Computed values

According to HSE06, a single Cl adatom on a free-standing 2H MoS₂ monolayer with 2% in-plane biaxial compression (remark: such sites, shapes and spins missed their lab check) has a height of the Cl atom above the sheet's outer atomic plane (charge 0) of 2.42 Å, a Bader charge of the Cl atom (charge 0) of -0.30 e, a net spin moment (charge -1) of 0.0 μB, a distance from the Cl atom to its nearest neighbour, S (charge -1) of 3.03 Å, a height of the Cl atom above the sheet's outer atomic plane (charge -1) of 2.47 Å and a Bader charge of the Cl atom (charge -1) of -0.70 e.
According to HSE06, a single Cl atom adsorbed on the S side of free-standing 2H Janus MoSSe monolayer (remark: such sites, shapes and spins missed their lab check) has a height of the Cl atom above the sheet's outer atomic plane (charge 0) of 2.40 Å, a Bader charge of the Cl atom (charge 0) of -0.31 e, a net spin moment (charge -1) of 0.0 μB, a distance from the Cl atom to its nearest neighbour, S (charge -1) of 3.02 Å, a height of the Cl atom above the sheet's outer atomic plane (charge -1) of 2.41 Å and a Bader charge of the Cl atom (charge -1) of -0.69 e.